First-principles data

CHGNet 0.3.0 (machine-learned potential) gives a 2D sheet of W3S4Se2 (ε_biax = +2.4% in plane) a strain energy per atom of 13.99 meV atom⁻¹ and an avg. in-plane σ_2D (tension > 0) of 2.930 N/m.

PET-OMat-S+D3(BJ) (machine-learned potential) gives SnGeSiN4 (Pm) (-0.5% [100] uniaxial strain) a strain energy per atom of 0.099 meV atom⁻¹ and a uniaxial stress (tension positive) of -0.529 GPa.

GGA-PBE gives Pb3Ti2SnO9 (Pm) (+1.6% uniaxial strain along [010]) a strain energy per atom of 1.260 meV atom⁻¹ and a uniaxial stress (tension positive) of 1.722 GPa.

PET-OMAD-S (machine-learned potential) predicts that InNaO (P4/mmm) (+2% biaxial strain in the (001) plane, other dimensions held) has a strain energy per atom of 3.971 meV atom⁻¹ and an average in-plane stress (σ_xx + σ_yy)/2 (tensile > 0) of 1.789 GPa.